Calculations on niobium dissolved at low concentration in α-vanadium hemicarbide with DFT-r2SCAN yield a heat of solution of Nb of 0.14 eV, a heat of solution of Nb at saturation of 0.47 eV and a change of volume by one atom of Nb of 5.1 Å³. Calculations on niobium dissolved at low concentration in CrB-type yttrium monosilicide with DFT-r2SCAN yield a heat of solution of Nb of -0.12 eV, a heat of solution of Nb at saturation of 1.15 eV, a change of volume by one atom of Nb of -15.7 Å³ and a binding energy of Nb with a vacancy of 0.17 eV.